DFT results

Compound	Space group	Case	Method	ΔEf [eV]
YSi2TaO8	I-4m2	neutral Ta_Si defect (site 2 of 2), 36-atom cell, chemical potentials of the pure elements	MACE-MPA-0 (machine-learned potential)	0.81
Ti3CN2	P-3m1	neutral V_N defect, 24-atom cell, chemical potentials of the pure elements	PET-OMat-S (machine-learned potential)	2.75
AlInPSb	R3m	neutral V_P defect, 28-atom cell, chemical potentials of the pure elements	MACE-MPA-0+D3(BJ) (machine-learned potential)	1.97
HfZrTiN3	P3m1	neutral Zr-on-Ti antisite, under +1.5% of biaxial strain in the (0001) plane, 24-atom cell, from the pure elements	PET-OMAD-S (machine-learned potential)	-0.06